First-principles data

RPBE//r2SCAN+rVV10 predicts that the etch step (*O)3Si(OH) + HF(g) → (*O)3SiF + H2O(g) (HF replacing OH) on amorphous SiO<sub>2</sub> surface with an OH density of 4.1 nm⁻² (initial Si site coordination: 4 O at 1.60/1.63/1.64/1.64 Å, A<sub>cell</sub> = 1.45 nm²) (remark: not checked against measurements; one patch of a glass that a learned potential made; one site of one small amorphous model; the surface is metastable, as it has a lower form) has an adsorption energy of the reactant in the initial state, negative when bound of -0.27 eV. DFT-r2SCAN gives Mg_i at the 90° Shockley partial in Si (space group Fd-3m, #227) (Burgers vector 1/6⟨112⟩, line along ⟨110⟩, glide plane (111), core structure: glide set, with the single-period reconstruction, one defect per 15.4 Å of line) (remark: this method missed its lab check; the clean core has a lower form, which was corrected for) an E<sub>b</sub> to the dislocation (E<sub>b</sub> > 0 attractive), E<sub>F</sub> at midgap, q<sub>core</sub> = +1, q<sub>bulk</sub> = +2 of 0.91 eV, a binding energy to the dislocation in charge state +2 (positive = attractive) of 0.73 eV and a binding energy to the dislocation in charge state +1 (positive = attractive) of 1.10 eV. DFT-r2SCAN gives an As_2O≡Ga• centre near the interface of Al<sub>2</sub>O<sub>3</sub> on cation-terminated In<sub>0.5</sub>Ga<sub>0.5</sub>As(001) (0.5 Å into the In0.5Ga0.5As from interface 1, the upper cation-terminated (001) face of In0.5Ga0.5As against Al2O3, total charge 0, reaction: among the atoms of Ga-H + HCl, a step that breaks Cl-H and forms In-Cl, Al-O and H-H) (remark: one path at one site in one model; a more direct path may be much lower; the H2 is bound to the site; the products have a lower arrangement; not checked against measurements) an activation energy of the reverse reaction of 0.06 eV. r2SCAN+rVV10 gives a single Cl atom adsorbed on Ag(100) (remark: this method missed its lab check on barriers) an adatom migration barrier for hopping in the most favourable direction of 0.155 eV.